Computed values

S₄Tb₂Zn (space group Pnma), (011)-oriented surface
functional: r²SCAN
γ_surf: 0.71 J m⁻²